r²SCAN predicts that the (01-15) surface of HgZr4N3 (R-3m) has a specific surface energy of 1.65 J/m2.

r2SCAN+rVV10 gives antiperovskite Rb3AuO (Pm-3m) a net magnetic moment μ of 0.00 μB per atom.

r²SCAN predicts that RbLa2InO5 (Pnma) has a bulk modulus K of 107 GPa.

r2SCAN+rVV10 gives vanadium(II) sulfide (P6₃/mmc) a calculated bandgap of 1.16 eV.